First-principles data

- amorphous InGaZnO4 of low density (5.24 g/cm³), O atom (neighbours Ga at 1.82 Å (which has 4 O), In at 2.08 Å (4 O), In at 2.18 Å (6 O); 2.75 Å from the defect) at an O vacancy (charge +1; the missing O was bonded to 1 In, 1 Ga and 1 Zn; nearest metals In at 1.8 Å, Zn at 2.1 Å, Ga at 2.8 Å, In at 3.0 Å and Ga at 3.3 Å): HSE06 on r²SCAN geometries (remark: not checked against measurements; a learned potential made the glass; this form is never the stable one in HSE06) contact hyperfine parameter for O-17 -51.5 MHz, ¹⁷O hyperfine coupling Axx (smallest-magnitude principal value) -39.5 MHz, intermediate-magnitude principal value of the ¹⁷O hyperfine tensor -39.6 MHz, ¹⁷O hyperfine coupling Azz (largest-magnitude principal value) -75.5 MHz
- free-standing (101) slab of tetragonal (P42/nmc) Hf0.5Zr0.5O2 with 5 cation layers, indexed using lattice parameters 3.6, 3.6 and 5.2 Å, alternating planes of hafnium and zirconium, uptake of 2 H2O per 45 Å² cell on each face: r²SCAN+rVV10 (remark: not checked against measurements; it may have no barrier to the lower form; sensitive to the arrangement of H; only metastable) bond length averaged over cation layer 1 counting inward from the surface with the higher vacuum level E_vac 2.121 Å, bond length averaged over cation layer 2 counting inward from the surface with the higher vacuum level E_vac 2.135 Å, bond length averaged over cation layer 3 counting inward from the surface with the higher vacuum level E_vac 2.143 Å, bond length averaged over cation layer 4 counting inward from the surface with the higher vacuum level E_vac 2.138 Å, bond length averaged over cation layer 5 counting inward from the surface with the higher vacuum level E_vac 2.116 Å
- amorphous In-Ga-Zn-O (In:Ga:Zn = 5:1:3), O atom (bonded to 2 In and 2 Zn; 3.97 Å from the defect) at interstitial H (charge -1; as a hydroxyl; nearest metals Zn at 2.4 Å, In at 2.6 Å, Zn at 2.6 Å, In at 2.7 Å and Zn at 2.9 Å): HSE06 on r²SCAN geometries (remark: such values missed their lab check; a learned potential made the glass; it may ionize in a larger cell; metals trap two of the electrons, and in HSE06 such forms are almost never as stable as charge +1; includes a lasting rearrangement of the glass) ¹⁷O NMR quadrupolar coupling parameter C_Q 1.76 MHz
- OH-terminated amorphous SiO2 (4.1 OH nm⁻²), reaction O-[C4H12NSi]* + AlMe3 → O-AlMe2* + [C4H12NSi]Me (AlMe3 = trimethylaluminium) at a full inhibitor layer of bis(dimethylamino)dimethylsilane (bound by SiMe2(NMe2)2 + H* → SiC4H12N* + C2H7N; 2.1 per nm²), less one molecule per cell,, 1.45 nm² supercell: optB88-vdW//r²SCAN+rVV10 (remark: not checked against measurements; one patch of a glass that a learned potential made; the reference layer relaxed to a lower form; the slab has a lower form) ETS − E(separated reactants) 0.84 eV, activation energy Ea referenced to the adsorbed state 2.01 eV, reaction energy from the separated reactants to the adsorbed products -0.96 eV, ΔE, separated reactants → separated products 0.25 eV
- thermal ALD, film: NiSi, starting surface: NiSi(111), mixed Ni/Si termination, pulse sequence: Ni(CH2CHCH2)2, SiCl4, H2, doses: 10 Pa for 2 s then 100 Pa for 10 s then 100 Pa for 10 s, with 5 s purges: a mean-field microkinetic model on optB88-vdW//rev-vdW-DF2 (worse than guessing on published processes) (remark: this model missed its lab check; growth from the precursor alone may be false; the model has no sink for the precursor's carbon, so any that stays limits growth; unlimited, CVD-like growth from an endless supply of gas, off the film's composition, with solid C favoured; the precursor alone deposits more if its residues can form a compound) net areal density of Ni atoms added per cycle at 400 °C 5.9 atoms/nm², net areal density of Si atoms added per cycle at 400 °C 0.00 atoms/nm²
- reaction H2* + Cl* → HCl* + H* on Rh(111) precovered with 6.0 I per nm², surface cell area 1.01 nm²: rev-vdW-DF2 (remark: this method missed its lab check on clean surfaces' barriers; DFT didn't follow the whole path) barrier height from the separately adsorbed reactants 1.05 eV, reverse activation barrier from the separately adsorbed products 0.75 eV
- H-covered Ge(001)-2×1, neutral Sn atom on Ge's site, 1.28 nm² cell: RPBE//r²SCAN+rVV10 (remark: r2SCAN+rVV10 missed its lab check) segregation energy to the first (top) atomic layer from the 9th (negative = energetically favored) -0.10 eV, layer-9-to-layer-2 segregation energy, negative values favour segregation -0.08 eV, ΔE(9→3) between dimer rows, negative when favorable -0.18 eV, segregation energy from the ninth to the third atomic layer (under a dimer row), negative if favourable 0.08 eV, ΔE_seg (L9 → L4, trough site between dimer rows), <0 favourable -0.12 eV, fourth-layer segregation energy under a dimer row, referenced to the ninth layer, negative if favourable 0.10 eV
- reaction Ti(N(CH3)2)* + H* → Ti* + HN(CH3)2* on N/Ti-terminated TiN(100): optB88-vdW//rev-vdW-DF2 (remark: the same calculation in rev-vdW-DF2 missed its lab check; the saddle is only one stage's, and another may be higher; DFT didn't follow the whole path) barrier height from the separately adsorbed reactants 1.36 eV